C dangling bond (backed by three Si) near the interface of nitrided SiO2 on 4H-SiC(11-20), 0.8 Å deep in the 4H-SiC, measured from interface 2 by HSE06 hybrid DFT (remark: one site in one model; one charge is only metastable; this method failed its lab check) -> vertical transition level for charge +1 to 0 above the VBM of 4H-SiC 0.09 eV, ionic relaxation energy in charge state 0 after a vertical transition from charge state +1 0.46 eV, mass-weighted displacement ΔQ between charge states +1 and 0 1.0 amu^½ Å
V_O near the Al2O3/4H-SiC(0001) interface, Si-face (0001) 4H-SiC/a-Al2O3 interface 1, site 4.8 Å into the Al2O3, bonded to 4 Al by HSE06 hybrid DFT (remark: one site in one model; a metastable level; this method missed its lab check; includes rebonding) -> vertical transition level for charge +1 to 0 above the VBM of 4H-SiC 3.18 eV, ionic relaxation energy in charge state 0 after a vertical transition from charge state +1 1.76 eV, mass-weighted displacement ΔQ between charge states +1 and 0 8.3 amu^½ Å